Calculated properties

Q: What does r2SCAN give for RbScO2 (P63/mmc)?
A: The elongation of the equilibrium morphology is 1, the flatness of the Wulff polyhedron is 1, the percentage of total facet area from the dominant form in the equilibrium morphology is 50 %, the weighted surface energy of the Wulff shape is 0.69 J/m^2, the E_f of a 5 nm nanoparticle is -2.853 eV per atom and the degree of sphericity of the equilibrium crystal habit is 0.93.

Q: What does r2SCAN give for Y6Ge4SiTe (#11)?
A: The elongation of the equilibrium morphology is 1.08, the flatness of the Wulff polyhedron is 1.32, the percentage of total facet area from the dominant form in the equilibrium morphology is 37 %, the weighted surface energy of the Wulff shape is 0.79 J/m^2, the E_f of a 5 nm nanoparticle is -0.910 eV per atom and the degree of sphericity of the equilibrium crystal habit is 0.84.

Task: estimate the r2SCAN+rVV10 result for CdZn3Se4 (#215).
Answer: elongation of the equilibrium morphology 1, flatness of the Wulff polyhedron 1, percentage of total facet area from the dominant form in the equilibrium morphology 96 %, weighted surface energy of the Wulff shape 0.53 J/m^2, E_f of a 5 nm nanoparticle -0.687 eV per atom and degree of sphericity of the equilibrium crystal habit 0.92

Task: estimate the r2SCAN+U result for ZnNi9O10 (#2).
Answer: elongation of the equilibrium morphology 1, flatness of the Wulff polyhedron 1, percentage of total facet area from the dominant form in the equilibrium morphology 33 %, weighted surface energy of the Wulff shape 1.10 J/m^2, E_f of a 5 nm nanoparticle -1.174 eV per atom and degree of sphericity of the equilibrium crystal habit 0.81

Q: What does r2SCAN give for Sc2Hf14Ga5C10Br (P-6m2)?
A: The elongation of the equilibrium morphology is 1.

Task: estimate the r2SCAN+rVV10 result for Sc6AsSe5 (C2/m).
Answer: elongation of the equilibrium morphology 1, flatness of the Wulff polyhedron 1, percentage of total facet area from the dominant form in the equilibrium morphology 67 %, weighted surface energy of the Wulff shape 0.72 J/m^2 and E_f of a 5 nm nanoparticle -1.693 eV per atom

Q: What does r2SCAN+rVV10 give for RbY7Te20 (#2)?
A: The elongation of the equilibrium morphology is 1.05, the flatness of the Wulff polyhedron is 2.36, the percentage of total facet area from the dominant form in the equilibrium morphology is 52 %, the weighted surface energy of the Wulff shape is 0.36 J/m^2, the E_f of a 5 nm nanoparticle is -1.047 eV per atom and the degree of sphericity of the equilibrium crystal habit is 0.80.

Task: estimate the r2SCAN result for Sc6Al2O (#225).
Answer: elongation of the equilibrium morphology 1, flatness of the Wulff polyhedron 1, percentage of total facet area from the dominant form in the equilibrium morphology 59 %, weighted surface energy of the Wulff shape 1.28 J/m^2, E_f of a 5 nm nanoparticle -0.765 eV per atom and degree of sphericity of the equilibrium crystal habit 0.93